First-principles data

crystal & symmetry & system & functional & remark & result & measured \\
\hline
Y5Ru2Rh2 & I4/mmm & (001) surface & r2SCAN & on (001), with the saddle 0.06 eV below the gas & barrier to splitting gaseous H2 in r2SCAN 0 eV & - \\
Al1 F7 S1 & P-1, no. 2 & - & r²SCAN+rVV10 & - & volume 13.1 Å³ per atom & - \\
B20 OsSi & - & - & r2SCAN & - & density 13.46 g/cm³; cohesive energy 6.77 eV/atom & density 13.71 g/cm³ (FeSi type) \\
BaSrAlTaO6 & F-43m & - & HSEsol & - & calculated band gap 5.22 eV & - \\
As2 Mo2 Ta4 W1 & I4/mmm, no. 139 & - & r²SCAN+rVV10 & - & volume 16.6 Å³ per atom & - \\
As3 Fe1 & C2/c, no. 15 & - & r2SCAN & - & largest atomic moment 0.50 μB; magnetisation 0.00 T; lead of parallel spins over the best other order -3 meV per magnetic atom & - \\
O7 P2 Th1 & P212121, no. 19 & (001)-oriented surface & r2SCAN & - & surface energy 0.78 J/m² & - \\
Al1 Cs1 Ni12 O18 Ti2 & C2/m, no. 12 & - & r²SCAN+U & - & bulk modulus 99 GPa & - \\
Al3 As5 Be1 Si1 & P2, no. 3 & - & HSE06 & - & volume 21.3 Å³ per atom & - \\
Cu1 V1 & P4/nmm, no. 129 & (102)-oriented surface & r2SCAN & - & work function 4.39 eV & - \\
Ba5 O10 Ta2 & Ama2, no. 40 & - & HSE06 & - & calculated band gap 4.26 eV & - \\
Ge & P6122 & - & r²SCAN+rVV10 & - & formation energy 0.06 eV per atom & - \\
Al3 Ga1 Sb4 & Pmn21, no. 31 & - & r²SCAN+rVV10 & - & volume 29.0 Å³ per atom & - \\
Zn3Rh2TiO8 & C2/m & - & HSE06 & - & calculated least direct gap 2.90 eV; calculated band gap with spin-orbit coupling 2.91 eV & - \\
Hf1 Pd6 Ti1 & P63/mmc, no. 194 & (10-10)-oriented surface & r2SCAN & - & surface energy 1.94 J/m² & - \\
Tl2CdO2 & R-3m & - & HSEsol & - & calculated least direct gap 2.05 eV; density 9.39 g/cm³; energy above competing phases 22 meV/atom & - \\